DFT results

formula & system & functional & remark & ¹³⁹La Fermi contact hyperfine coupling [MHz] & anisotropic ¹³⁹La hyperfine coupling constant b (A∥ = a + 2b) [MHz] \\
\hline
hexagonal La$_2$O$_3$ & F$_{\mathrm{O}}$-Si$_{\mathrm{La}}$ pair, charge +1, spin 1/2, on the O site with 6 La at a mean 2.73 Å, about C1 symmetry, nucleus: La with 7 O at 2.32 to 2.88 Å, 3.76 Å from the atom with the most spin & PBEsol on HSE06 geometries & hardly checked against measurements for such a metal; this charge is never the stable one; the cell is far too small for this state; the orbital term is left out, and may be large; the isotropic part lacks core polarization & 64.7 & 5.56 \\